Compound	Symmetry	Case	Method	Result
Zr2Ni2Sn	P4_2/mnm	neutral Ni vacancy (V_Ni), 40-atom cell, chemical potentials of the pure elements	DFT-r2SCAN	formation energy 1.3 eV
Ti2TaRh3(1 1 0) surface	P4/mmm	d_slab = 6.2 Å	DFT-r2SCAN	work function 4.3 eV